- ordered In₀.₇₅Ga₀.₂₅As₀.₅Sb₀.₅ in R3m: vdW-DF-cx stiffness matrix element C44 21.35 GPa
- NiMn2SnO6 in R3, +3% biaxial strain in the (0001) plane: DFT (PBE) magnetization M 0.60 Bohr magnetons per atom
- CdZn₅Se₃Te₃ in P3m1: r2SCAN+rVV10 average electron effective mass 0.12 m_e
- rutile-type NiF₂, +2% (001) biaxial strain: CHGNet 0.3.0 (machine-learned potential) (remark: without LO-TO splitting) maximum zone-center phonon frequency (no LO-TO splitting) 393 1/cm
- FeCo2Pt in Cm: DFT (PBE) formation energy -0.05 eV atom⁻¹
- potassium tin chloride (K₂SnCl₆) in Fm3̄m, at 1 GPa: DFT (PBEsol) a-axis lattice constant 9.757 Å, mass per unit volume 2.929 g/cc, avg. NN distance rNN 2.658 Å, average of the 6 shortest interatomic distances from the Sn site 2.431 Å [measured: K2SnCl6 (K2PtCl6 type (J1_1), Fm-3m) at ambient pressure: a = 9.99 Å; K2SnCl6 (cubic I1_1, Fm-3m) at ambient pressure: density = 2.7 g/cm³]
- Sn₃S₅Se in P3m1, uniaxial [112̄0] strain of +2%: PBE+D3(BJ) a-axis lattice constant 3.702 Å, cell parameter along the c axis 17.38 Å, mass per unit volume 4.737 g/cc, avg. NN distance rNN 2.591 Å, d_min(Se–first shell) 2.681 Å, maximum first-shell bond length around selenium 2.702 Å
- ordered Sn₀.₅Si₂Ge₁.₅C in Cm, uniaxial [001] strain of -1%: MS2 theoretical VBM–CBM gap 0.00 eV